{"formula": "step in which adsorbed CH₃NCH₂ and adsorbed O react to give adsorbed CH₃NCH and adsorbed OH on Ru(0001)", "xc": "rev-vdW-DF2", "remark": "not checked against measurements", "ΔEr (each adsorbed species calculated separately) [eV]": 0.22}
{"formula": "the reaction MoN(CO)2* → MoN(CO)* + CO* on Mo(110)", "xc": "RPBE//rev-vdW-DF2", "remark": "this method puts whole depositions too far uphill", "ΔEr (each adsorbed species calculated separately) [eV]": 0.05}